First-principles data

| formula | symmetry | case | method | remark | result |
|---|---|---|---|---|---|
| hexagonal lanthanum oxide | - | (H_i–Y_La) defect complex, charge -1, Cs symmetry, local vibrational mode: the highest of 4 | PBEsol at r2SCAN's lattice | - | harmonic vibrational frequency (70-site supercell, single k-point) 970 cm⁻¹ |
| an extra Ir atom in amorphous Ga2O3 | - | mean over cells' lowest sites | PBEsol on r2SCAN geometries | not checked against measurements; a learned potential made the glass; charge or spin leaves the guest in some cells | (+2/+3) defect level above the top of the valence band 1.20 eV; (+1/+2) defect level above the top of the valence band 1.23 eV |
| reaction Ir(CH2CHCHCH2)(Cp)* → Ir(CH2CHCHCH2)* + (Cp)* on Ir(211) precovered with 5.5 H per nm² | - | lateral cell area: 1.82 nm² | r2SCAN+rVV10//rev-vdW-DF2 | the same calculation in rev-vdW-DF2 missed its lab check on clean surfaces' barriers; the barrier may be far too high, as the path may not begin at the reactant's lowest pose; DFT didn't follow the whole path | activation energy from the adsorbed reactant 1.57 eV; ETS relative to the gas-phase reactant -2.29 eV |
| Mo3Al | #223 | freestanding 1.18 nm (100) film, 9 atomic layers thick, two Al/Mo-terminated surfaces, T = 300 K, current parallel to the more resistive in-plane <100> axis, atomic-sphere projection | r2SCAN meta-GGA | - | ballistic conductance projected onto layer 1 from the top (Al + Mo), normalized to the total 19.6 %; ballistic conductance projected onto layer 2 from the top (Mo), normalised to the total 9.8 %; ballistic conductance projected onto layer 3 from the top (Al + Mo), normalized to the total 10.9 %; ballistic conductance projected onto layer 4 from the top (Mo), normalised to the total 5.4 %; ballistic conductance projected onto layer 5 from the top (Al + Mo), normalized to the total 8.7 % |
| tetragonal (P42/nmc) ZrO2 with Er on 6.25% of the cation sites and compensating vacancies on 1.56% of the O sites | - | clamped to the polar phase's (111) plane at 0% biaxial strain, in its own lowest orientation, one quasi-random Zr30Er2O63 cell | DFT-LDA | the same calculation in r2SCAN+rVV10 missed its lab check | ΔE relative to the polar Pca2_1 film -17.6 meV per formula unit |
| nitrided SiO2 on the (0001) and (000-1) faces of 4H-SiC | - | O atom (bonded to 2 Si at 1.59 to 1.61 Å with an angle of 137°; 3.7 Å from the defect's centre; 3.1 Å into the amorphous SiO2 from the interface at the Si face (0001) of 4H-SiC) at a Si dangling bond (backed by three C) with added F (charge 0; at the interface at the Si face (0001) of 4H-SiC) in a stack | r2SCAN ΔSCF on HSE06 geometries | atoms' shifts narrowly missed their lab check; one small model of the interface | O 1s binding energy shift relative to the average inside the defect-free amorphous SiO2 -0.31 eV |
| the aqueous oxidation of the Si-Si bond of SiH2(OH)-SiH3 (a cluster model of silicon) by ClO⁻ | - | 3 further explicit waters, etchant at 1 mol/L, one-step oxidation | B3LYP-D4/C-PCM | this method missed its lab check; only the oxidant's O transfer was searched, and its Cl transfer may be much faster | free energy rise between the two structures that determine the ωB97M-V barrier (25 °C) 46.6 kJ mol⁻¹ |
| monoclinic gallium oxide | - | (N_O–Ca_Ga) defect complex, charge +3, spin 1/2, on the O site with 3 Ga at a mean 1.91 Å and the Ga site with 6 O at a mean 2.00 Å, about C1 symmetry, nucleus: Ga with 3 O at 1.78 to 1.79 Å and 1 N at 2.24 Å, 2.24 Å from the atom with the most spin | HSE06 hybrid DFT | the isotropic part lacks core polarization | gallium-69 hyperfine parameter along the principal axis of weakest coupling -20.1 MHz; middle principal value of A(⁶⁹Ga) by magnitude -28.9 MHz; gallium-69 hyperfine parameter along the principal axis of strongest coupling -30.6 MHz |
| amorphous indium-zinc oxide (1:3 In:Zn) | - | O atom (neighbours Zn at 1.97 Å (which has 4 O), Zn at 2.00 Å (4 O), Zn at 2.03 Å (4 O), Zn at 2.15 Å (4 O); 2.53 Å from the defect) at an O vacancy (charge +2; the missing O was bonded to 4 Zn; nearest metals Zn at 2.2 Å, Zn at 2.4 Å, Zn at 2.5 Å, Zn at 2.8 Å and Zn at 3.5 Å) | r2SCAN with a full core hole | such values missed their lab check; a learned potential made the glass | O K-edge XAS onset shift vs. the same atom in the defect-free structure 0.08 eV; E_centroid(with defect) − E_centroid(without defect) for the same atom's O K-edge absorption -0.03 eV |
| dititanium nitride | #136 | V_Ti–Br complex | RPBE on rescaled r2SCAN geometries | not checked against measurements | common logarithm of the vacancy content per matrix atom that puts half of the Br in Br–vacancy complexes at 100 °C -45.8; common logarithm of the vacancy content per matrix atom that puts half of the Br in Br–vacancy complexes at 400 °C -25.5; common logarithm of the vacancy content per matrix atom that puts half of the Br in Br–vacancy complexes at 800 °C -16.0 |
| HfO2 (polar orthorhombic Pca2₁) doped with Sc on 6.25% of the cation sublattice and charge-balanced by vacancies on 1.56% of O sites | - | film orientation (111), biaxial strain +2%, one Hf30Sc2O63 SQS, switching path: uniform, polar ↔ spacer layer swap | r2SCAN meta-GGA | not checked against measurements | total energy change on polarization reversal with the dopant configuration frozen 3.5 meV per formula unit; spontaneous polarization Ps (half the switched charge along c) 42.2 μC cm⁻² |
| reaction Ni(tmeda)Cl2* → Ni(tmeda)Cl* + Cl* on Ni/Si-terminated NiSi(111) precovered with 2.6 H per nm² | - | 1.54 nm² cell, tmeda: tetramethylethylenediamine | harmonic transition-state theory on r2SCAN+rVV10//rev-vdW-DF2 | the same calculation in rev-vdW-DF2 missed its lab check on clean surfaces' barriers; an adsorbed state may be short-lived; may be too fast, as any rise to the separated fragments isn't counted; may be bound too weakly, as this method favours another spin | log10 of the forward rate constant in s⁻¹ at 200 °C 10.3; log10 of the forward rate constant in s⁻¹ at 300 °C 10.7; log10 of the forward rate constant in s⁻¹ at 400 °C 11.0 |